DFT results

compound & case & functional & remark & core-level Zr 3d5/2 binding energy (from the vacuum level of the adsorbate-free surface, calibrated to one measured line) [eV] \\
\hline
bare (-111) surface of monoclinic ZrO2 & surface Zr atom (bonded to 6 O, and to Cl of the adsorbate; 1.4 Å below the adsorbate-free surface's top heavy atom) beside intact adsorbed SiMe3Cl, coverage 0.75 per nm² & PBEsol ΔSCF on r²SCAN+rVV10 geometries & its lab check passed, but had no case like this; its calibration, in a metal, may not carry over; at best metastable, as a reacted form is lower; less sure for a transition metal in a compound & 186.51 \\
a-SiO2 (4.1 OH/nm²) & Zr atom (in a molecule with no bond to the surface; bonded to 4 N) of intact adsorbed Zr(NEtMe)4, coverage 0.69 per nm² & HSE06 ΔSCF on r²SCAN+rVV10 geometries & its lab check passed, but had no case like this; one small patch, and a learned potential made the glass; the surface is metastable, as it has a lower form; its calibration, in a metal, may not carry over; at best metastable, as a reacted form is lower; less sure for a transition metal in a compound & 186.02 \\